amorphous In-Ga mixed oxide with a molar In-to-Ga ratio of 1:5, Ga atom (bonded to 4 O; to 5 O without the defect; 2.27 Å from the defect) at an O vacancy (charge +2; the missing O was bonded to 4 Ga; nearest metals Ga at 2.1 Å, Ga at 2.3 Å, Ga at 2.4 Å, Ga at 2.7 Å and Ga at 3.1 Å) by HSE06 on r²SCAN geometries (remark: such values missed their lab check; a learned potential made the glass; includes a lasting rearrangement of the glass) => quadrupole coupling C_Q of ⁷¹Ga -17.3 MHz
Ga2O3 (amorphous), Ga atom (bonded to 4 O; 3.53 Å from the defect) at an O vacancy (charge +2; the missing O was bonded to 3 Ga; nearest metals Ga at 1.6 Å, Ga at 2.1 Å, Ga at 2.2 Å, Ga at 3.1 Å and Ga at 3.3 Å) by r2SCAN meta-GGA (remark: such values missed their lab check; a learned potential made the glass; includes a lasting rearrangement of the glass) => quadrupole coupling C_Q of ⁷¹Ga -7.7 MHz, field-gradient asymmetry η 0.59
amorphous In-Ga mixed oxide with a molar In-to-Ga ratio of 1:2, Ga atom (bonded to 4 O; 3.22 Å from the defect) at an O vacancy holding two H (charge 0; as two H on metals; the missing O was bonded to 3 Ga; nearest metals Ga at 1.9 Å, Ga at 2.3 Å, Ga at 2.4 Å, Ga at 2.9 Å and Ga at 3.0 Å) by r2SCAN meta-GGA (remark: such values missed their lab check; a learned potential made the glass; the sign means little, as η is near 1) => quadrupole coupling C_Q of ⁷¹Ga -13.8 MHz, field-gradient asymmetry η 0.91
amorphous Ga-Zn oxide (Ga:Zn = 2:1), Ga atom (bonded to 4 O; to 5 O without the defect; 2.85 Å from the defect) at an O vacancy holding one H (charge -1; as H on metal; the missing O was bonded to 3 Ga; nearest metals Ga at 1.2 Å, Ga at 1.8 Å, Ga at 2.8 Å, Ga at 2.9 Å and Zn at 3.5 Å) by LAK on r²SCAN geometries (remark: such values missed their lab check; a learned potential made the glass; metals trap two of the electrons) => quadrupole coupling C_Q of ⁷¹Ga 18.6 MHz
amorphous 2:3:1 indium-gallium-zinc oxide, Ga atom (bonded to 5 O; 3.73 Å from the defect) at interstitial H (charge +1; as a hydroxyl; nearest metals Ga at 2.3 Å, Ga at 2.5 Å, Ga at 2.5 Å, Ga at 2.9 Å and Zn at 3.0 Å) by r2SCAN meta-GGA (remark: such values missed their lab check; a learned potential made the glass; includes a lasting rearrangement of the glass) => quadrupole coupling C_Q of ⁷¹Ga 14.4 MHz, field-gradient asymmetry η 0.09
amorphous Ga-Zn mixed oxide with a molar Ga-to-Zn ratio of 1:1, Ga atom (bonded to 4 O; 3.31 Å from the defect) at interstitial H (charge -1; as H on metal; nearest metals Zn at 1.7 Å, Zn at 1.7 Å, Zn at 2.8 Å, Zn at 3.1 Å and Ga at 3.2 Å) by HSE06 on r²SCAN geometries (remark: such values missed their lab check; a learned potential made the glass; usually not the lowest form at this charge) => quadrupole coupling C_Q of ⁷¹Ga -4.6 MHz
amorphous 1:4:1 indium-gallium-zinc oxide, Ga atom (bonded to 4 O; 3.17 Å from the defect) at interstitial H (charge +1; as a hydroxyl; nearest metals Zn at 2.4 Å, Ga at 2.5 Å, Ga at 2.5 Å, In at 2.7 Å and In at 2.8 Å) by LAK on r²SCAN geometries (remark: such values missed their lab check; a learned potential made the glass) => quadrupole coupling C_Q of ⁷¹Ga 10.7 MHz
amorphous Ga-Zn mixed oxide with a molar Ga-to-Zn ratio of 5:1, Ga atom (bonded to 4 O at 1.82 to 1.92 Å), pristine structure from quench run 4 by LAK on r²SCAN geometries (remark: such values missed their lab check; a learned potential made the glass) => quadrupole coupling C_Q of ⁷¹Ga 18.0 MHz
amorphous In-Ga oxide (In:Ga = 3:1), Ga atom (with a share of the trapped electrons; neighbours O at 1.89, 1.91, 2.05 and 2.10 Å; nearest metal In at 3.05 Å; 1.62 Å from the defect) at an O vacancy (charge 0; the missing O was bonded to 3 In and 1 Ga; nearest metals Ga at 1.6 Å, In at 2.0 Å, In at 2.3 Å, In at 2.7 Å and Ga at 3.4 Å) by r2SCAN meta-GGA (remark: such values missed their lab check; a learned potential made the glass; it may ionize in a larger cell) => quadrupole coupling C_Q of ⁷¹Ga -15.8 MHz, field-gradient asymmetry η 0.32